Computed values

Crystal  Symmetry  System  Method  Lattice constant a [Å]  Lattice constant b [Å]  Lattice constant c [Å]  Density [g/cm³]  Mean distance to the nearest neighbour [Å]  Shortest distance from S to its first shell of neighbours [Å]  measured
Sc2S3  C2/m  +0.5% uniaxial strain along [010]  GGA-PBE  6.403  11.14  6.381  2.882  2.562  2.557  unstrained Sc2S3 (Fddd): density = 2.91 g/cm³